Simulation summary

compound, space group, system, functional, computed smallest direct gap [eV]
CdI2-type HfS2, -, -2.4% biaxial strain in the (0001) plane, DFT (LDA), 1.353
MoSTe, "R3m, #160", +3.6% biaxial strain in the (0001) plane, HSE06@PBE, 1.709